Simulation summary

4H-SiC, molybdenum interstitial (Moᵢ), 4H polytype, charge +3, spin 3/2, about C3v symmetry, nucleus: Si with 4 C at 1.84 to 1.99 Å and 1 Mo at 2.55 Å, 2.55 Å from the atom with the most spin, mean of 3 alike by DFT-HSE06 (remark: the ground state is unsure; the isotropic part lacks core polarization) => ²⁹Si A-tensor principal component of least magnitude 5.00 MHz, ²⁹Si hyperfine parameter A2 (principal values ordered by magnitude) 5.08 MHz, ²⁹Si principal hyperfine coupling constant of largest magnitude 5.22 MHz
β-Si₃N₄, aluminum-for-silicon substitution complexed with an aluminum-for-silicon substitution (Al_Si–Al_Si), charge -1, spin 1/2, about Cs symmetry, nucleus: Si with 4 N at 1.69 to 1.75 Å, 3.43 Å from the atom with the most spin, mean of 4 alike by DFT-HSE06 (remark: the isotropic part lacks core polarization) => ²⁹Si A-tensor principal component of least magnitude 2.36 MHz, ²⁹Si hyperfine parameter A2 (principal values ordered by magnitude) 3.73 MHz, ²⁹Si principal hyperfine coupling constant of largest magnitude 3.83 MHz